Calculated properties

Task: estimate the HSE06 result for a neutral F interstitial (F_i) in WPtSrO6 (P312) (supercell size: 27 atoms).
Answer: largest shift of a host atom 0.829 Å

Q: What does LDA give for a slab cut parallel to the (010) plane of La2OS2 (roughly 8 angstroms thick, using the ordered phase's crystallographic axes, outermost sulfur atoms replaced by selenium)?
A: The electron affinity is 3.29 eV.

Task: estimate the r²SCAN+D3(BJ)-ATM result for a neutral native Al interstitial (Al_i) in Al4InN5 (Imm2) (50-atom supercell, elemental reference states) (remark: doubtful: it includes the strain energy of another functional's geometry).
Answer: defect formation energy 5.27 eV

Task: estimate the r2SCAN result for a neutral O interstitial in Ba3Ti2MnO9 (P-3m1) (45-atom cell).
Answer: net spin moment of the cell 9 μB and largest spin moment on one atom 2.593 μB

Task: estimate the rev-vdW-DF2 result for ZrSe2 (P-6m2).
Answer: volume 25.4 Å³ per atom

Q: What does PET-MAD-S 1.6 (machine-learned potential) give for a neutral Si vacancy (site 5 of 6) in PtPd3Ni4Si8 (Pm) (32-atom cell, from the pure elements)?
A: The defect formation energy is 1.22 eV.

Task: estimate the TASK result for a neutral missing Pb atom (V_Pb) (site 1 of 2) in Pb2ScNaO6 (R3) (supercell size: 30 atoms).
Answer: net spin moment of the cell 4 μB and largest spin moment on one atom 0.946 μB

Q: What does TM give for substitutional Zn on the Co site (Zn_Co) in Heusler GaMnCo2 (1 in every 16 substituted) (remark: doubtful: it includes the strain energy of another functional's geometry)?
A: The substitution energy is 0.77 eV.

Q: What does r2SCAN give for H8Mn4P4SO19 (P1) (remark: not the ground state)?
A: The theoretical widest gap near the Fermi level is 1.112 eV and the theoretical gap between filled and empty levels is 1.112 eV.

Task: estimate the HSE06 result for substitutional Cd on the Cu site (Cd_Cu) in Cu2La2O5 (Pbam) (1 in every 8 substituted) (remark: doubtful: it includes the strain energy of another functional's geometry).
Answer: substitution energy -0.06 eV

Task: estimate the PBEsol result for Al6PtCo5 (Cmmm).
Answer: density of states within about 0.4 eV of the Fermi level 0.502 states/eV per atom, spin polarisation near the Fermi level 22.16 % and largest spin moment on one atom 0.354 μB

Task: estimate the r2SCAN result for Sn4CuPd2 (C2/m).
Answer: density of states within about 0.4 eV of the Fermi level 0.354 states/eV per atom

Q: What does PET-OMat-S (machine-learned potential) give for the Ga3PdMg2 (10-10) surface (P6_3/mmc) (4.5 Å thick)?
A: The surface energy is 0.67 J/m².

Q: What does r2SCAN give for the Cd2MgTe3 (010) surface (Cc) (20.6 Å thick)?
A: The surface energy is 0.32 J/m².

Task: estimate the PBEsol result for a substitutional Si impurity (Si_Cr) (14-fold site) in δ-Cr (1 in every 32 substituted).
Answer: substitution energy -0.87 eV

Task: estimate the rVV10 result for substitutional Br on the S site (Br_S) (site 1 of 8) in NbZrHf2S8 (P3m1) (1 in every 32 substituted).
Answer: substitution energy 0.31 eV

Q: What does LDA give for a slab cut parallel to the (110) plane of GaNi2Mg (roughly 8 Å in thickness, outermost Ga sites occupied by In) (remark: doubtful)?
A: The density of states within about 0.2 eV of the Fermi level is 0.471 states/eV per atom.

Q: What does HSE06+D3 give for a two-dimensional (2D) nanosheet of Y2CI2 (P-3m1) (2 layers thick)?
A: The mean distance to the nearest neighbour is 2.779 Å, the height between the outermost atoms is 17.50 Å and the mean spacing of the layers is 10.59 Å.

Q: What does PET-MAD-S 1.6+D3(BJ) (machine-learned potential) give for substitutional I on the Te site (I_Te) (next to 1 Ag and 2 In) in In5AgTe8 (P-42m) (1 in every 16 substituted)?
A: The substitution energy is -0.30 eV.

Q: What does r²SCAN+rVV10+SOC give for the MoTaB (001) surface (Cmcm) (7.9 Å thick)?
A: The work function is 3.93 eV.

Q: What does r2SCAN give for the In2Ag3Au3 (11-20) surface (P3m1) (4.4 Å thick)?
A: The theoretical band gap is 0.00 eV.

Task: estimate the HSE06 result for ZnCd2MgSe4 (P3m1).
Answer: theoretical band gap 1.92 eV

Q: What does r2SCAN give for substitutional Ge on the Co site (Ge_Co) (next to 3 B) in Co23B6 (Fm-3m) (1 in every 23 substituted)?
A: The substitution energy is 1.14 eV.

Task: estimate the HSE06 result for substitutional Ga on the Mn site (Ga_Mn) in tetragonal perovskite MnKF3 (I4/mcm) (1 in every 8 substituted) (remark: doubtful).
Answer: theoretical widest gap near the Fermi level 2.003 eV